Calculated properties

| Formula | Space group | System | Functional | Remark | Result |
|---|---|---|---|---|---|
| Sr2Ag5Zn5 | P6mm | - | DFT-PBE | - | a-axis length 5.738 angstrom; lattice constant c 8.729 angstrom; mass density 6.947 g cm⁻³; mean NN distance 2.785 angstrom; shortest Sr nearest-neighbour distance 3.314 angstrom; longest Sr–X distance (X = first-shell neighbor) 3.665 angstrom |
| HfTi<sub>2</sub>W<sub>3</sub>N<sub>6</sub> | P3m1 | - | RPBE | - | atomic volume 11 Å³/atom |
| Cd<sub>2</sub>AsH | P4/mmm | - | DFT-r2SCAN | - | frequency of the lowest Γ-point optical mode (negative values denote imaginary frequencies) -32.01 cm-1 |
| Sc<sub>2</sub>CCl<sub>2</sub> | P-3m1 | same cell size and shape as Ti<sub>2</sub>CCl<sub>2</sub> | rVV10 | without LO-TO splitting | ω<sub>max</sub>(Γ) 653 cm-1 |
| Ti<sub>4</sub>CdAlC<sub>2</sub> | P-6m2 | - | DFT-PBEsol | - | a-axis length 3.050 angstrom; lattice constant c 14.00 angstrom; mass density 5.225 g cm⁻³; mean NN distance 2.306 angstrom; shortest Cd nearest-neighbour distance 3.033 angstrom; longest Cd–X distance (X = first-shell neighbor) 3.050 angstrom |
| AgMgBO3 | C2/c | on the lattice of NaMgBO3 | DFT (LDA) | - | hole effective mass m<sub>h</sub>* harmonically averaged over directions 1.309 m_e |
| ordered Ge<sub>0.75</sub>Si<sub>0.25</sub> | R3m | - | DFT-PBE | - | enthalpy of formation 0.0 eV/atom |
| ordered Sn<sub>0.125</sub>Ge<sub>0.875</sub>Se<sub>0.625</sub>Te<sub>0.375</sub> | Pm | biaxial ε<sub>∥</sub> = +3%, (001) plane | rev-vdW-DF2 | - | a-axis length 9.087 angstrom; cell parameter along the b axis 4.185 angstrom; lattice constant c 12.24 angstrom; mass density 5.400 g cm⁻³; mean NN distance 2.654 angstrom; shortest Se nearest-neighbour distance 2.557 angstrom |